- KSr15Ir8Ta8O48 [R3]: r2SCAN theoretical band gap 0.00 eV
- FeNi12Ga2Sb [I4/mmm]: r2SCAN net moment 0.49 μB/atom
- Ti3Cr3O [Fd-3m], (100) surface, no spin: r2SCAN surface energy 2.93 J/m2
- BiReO5 [P212121]: r2SCAN volume 17.9 Å³/atom
- (11-20)-oriented Li2Rh3Sn surface [P-3m1]: r2SCAN+rVV10 surface energy 1.78 J/m2
- Zn7In2Te9 [R3m]: r2SCAN net moment 0.00 μB/atom
- NaMg2Zr5N4 [P-3m1]: r2SCAN volume 16.4 Å³/atom
- (110)-oriented Ti3AlGeSi4 surface [I41/amd]: r2SCAN surface energy 1.73 J/m2
- MgMn2Cr2Te5 [P63/mmc]: r2SCAN (remark: the magnetic order is undecided) largest atomic moment 4.36 μB, magnetisation 0.00 T, size of the spin polarisation at Fermi level 0.00 %, lead of parallel spins over the best other order -42 meV per magnetic atom
- (001)-oriented CuCrO4 surface [P-1]: r2SCAN+U+rVV10 ionization energy 7.62 eV
- Cs2Ba [P63/mmc]: r2SCAN+rVV10 theoretical band gap 0.00 eV
- (0001)-oriented Sr2MgCdSb2Te surface [R3m]: r2SCAN+rVV10 surface energy 0.61 J/m2
- BaScSiO4F [C2/c]: r2SCAN energy of formation -3.53 eV/atom
- UFe2SiC [Cmcm]: r2SCAN shear modulus 70 GPa, Young's modulus 181 GPa
- (100)-oriented LiV3O8 surface [P21/m]: r2SCAN semilocal ionisation energy 7.30 eV, semilocal electron affinity 5.41 eV
- NiPdAl2 [P4/mmm]: r2SCAN net moment 0.00 μB/atom
- Sr5Au2O7 [C2/m]: r2SCAN volume 16.4 Å³/atom
- LiCu4O8 [C2/m]: r2SCAN largest atomic moment 0.99 μB, magnetisation 0.00 T, size of the spin polarisation at Fermi level 0.00 %, lead of parallel spins over the best other order -13 meV per magnetic atom
- Co3SiN4 [Pmn21], (110) surface: r2SCAN surface energy 1.32 J/m2
- Ti7Nb3MoB12C5 [R3m]: r2SCAN energy of formation -0.92 eV/atom
- (10-10)-oriented HfPd3 surface [P63/mmc]: r2SCAN surface energy 1.76 J/m2
- (0001)-oriented Zr3Ti3Mo4Te3Se4S13 surface [P3]: r2SCAN surface energy 0.03 J/m2
- Y2C3I [C2/m]: rev-vdW-DF2 density 4.97 g/cm³, energy above competing phases 33 meV/atom, states at Fermi level 0.26 per eV per atom
- HoScRe3Os [R3m]: r2SCAN density 15.06 g/cm³, states at Fermi level 0.762 per eV per atom
- PaVO5 [Pbcm]: r2SCAN volume 13.5 Å³/atom
- Y2Pt3Ga3 [Im-3m]: r2SCAN density 10.18 g/cm³, energy above competing phases 161 meV/atom, cohesive energy 5.18 eV/atom, states at Fermi level 0.41 per eV per atom
- Hf3Pt3GaSn2 [Imm2]: r2SCAN net moment 0.00 μB/atom
- TlCd3TiTa3O14 [R-3m]: r2SCAN+rVV10 bulk modulus 180 GPa
- Ba2Pd3PtTl2In2 [Pm], (103) surface: r2SCAN surface energy 0.73 J/m2
- (001)-oriented In2(O2)F4 surface [C2/m]: r2SCAN+rVV10 semilocal ionisation energy 7.61 eV, semilocal electron affinity 5.28 eV
- Ba2Ge2BN [Imm2]: r2SCAN+rVV10 mean surface energy of the equilibrium shape 0.38 J/m², share of the equilibrium shape on its main form of face 73 %, flatness of the equilibrium shape 5, elongation of the equilibrium shape 1.22, sphericity of the equilibrium shape 0.59, formation energy of a 5 nm particle -0.818 eV per atom
- Ta3Hg2C2 [R-3m]: r2SCAN energy of formation -0.35 eV/atom